When AlAs (cubic, F-43m) is measured, the band gap is 2.16 eV (indirect).
Q: What does GW (G0W0@PBE) give for wurtzite AlAs in P63mc?
A: The computed electronic band gap is 2.4 eV.